Computed values

K2Tl3InCl6 in C2 | r2SCAN+SOC | theoretical smallest direct gap: 2.815 eV
Ba$_3$CaTa$_2$O$_9$ in P$\bar{3}$m1, trigonal | DSH | theoretical smallest direct gap: 6.312 eV
HgMoF$_6$ in R$\bar{3}$m, rhombohedral | HSE06 hybrid DFT | theoretical smallest direct gap: 0.946 eV
Sr2Ca2P2S in I4/mmm | HSE06 hybrid DFT | theoretical smallest direct gap: 1.632 eV
HfSiC$_2$ in Cm, monoclinic, cell parameters taken from TiSiC$_2$ | CAM-B3LYP (remark: doubtful: a control may not isolate what it is meant to, or may not be quite as described) | theoretical smallest direct gap: 4.377 eV
RbIn$_2$TlSe$_4$ in P$\bar{6}$m2, hexagonal, +1% equibiaxial strain in (10$\bar{1}$0) | vdW-DF-cx | theoretical smallest direct gap: 0.982 eV
SrCu$_2$Se$_2$ in I4/mmm, tetragonal | HSE06 hybrid DFT | theoretical smallest direct gap: 1.732 eV
RaS in Fm$\bar{3}$m, cubic | HISS+SOC | theoretical smallest direct gap: 3.452 eV